First-principles data

| Crystal | Symmetry | Functional | Remark | Result |
|---|---|---|---|---|
| Zn6CdMgO8 | Cm | PBEsol | - | directionally averaged hole effective mass (harmonic mean) 0.456 mₑ; E_mix (ref. MgZn3O4 and CdZn3O4, both Pm) 2.618 meV per atom |
| TiGeSi2N4O2 | P1 | PBE+U | doubtful | directionally averaged hole effective mass (harmonic mean) 1.786 mₑ |